First-principles data

| crystal | system | functional | remark | b(¹⁸⁹Os) (with A∥ = a + 2b) [MHz] |
|---|---|---|---|---|
| 4H-SiC | Os_Si, 4H polytype, charge +2, spin 1, on the quasi-cubic site of Si, about C3v symmetry, nucleus: Os with 4 C at 1.94 Å, part of the defect and with the most spin | HSE | transition-metal guests' couplings missed their lab check; the orbital term is left out, and may be large; the isotropic part lacks core polarization; in a test radical the isotropic part was over 25% off the all-electron value | 4.51 |